Simulation summary

Within r2SCAN + SOC, MnLaC₂ (Amm2) is found to have a magnetocrystalline anisotropy constant of 0.052 MJ/m³ and a magnetocrystalline anisotropy energy of 0.019 meV per magnetic atom.
CrNi9Ge2 (P4/mmm) was studied in r2SCAN + SOC, where its magnetocrystalline anisotropy constant equals 0.071 MJ/m³ and its magnetocrystalline anisotropy energy equals 0.058 meV per magnetic atom.
Within r2SCAN + SOC, Hf2FeP2 (P63/mmc) is found to have a magnetocrystalline anisotropy constant of 0.82 MJ/m³ and a magnetocrystalline anisotropy energy of 0.40 meV per magnetic atom.
RuBiSbO₆ (P3̄1c) was studied in r2SCAN + SOC, where its magnetocrystalline anisotropy constant equals -3.31 MJ/m³ and its magnetocrystalline anisotropy energy equals -2.5 meV per magnetic atom.